| compound | system | method | remark | lattice parameter a [Å] | c-axis lattice constant [Å] |
|---|---|---|---|---|---|
| AlN with 8.33% cation-site B doping in the layered-hexagonal (h-BN-type) phase, layers held planar | in-plane cell vectors of the wurtzite phase's (0001) plane scaled by +2% biaxial strain, one special quasi-random Al$_{44}$B$_{4}$N$_{48}$ cell | DFT-LDA | not checked against measurements | 3.107 | 4.380 |
| layered hexagonal (held flat) ZnO with Be on 4.17% of the cation sites | stress-free, one quasi-random Zn46Be2O48 cell | DFT-LDA | not checked against measurements | 3.338 | 4.446 |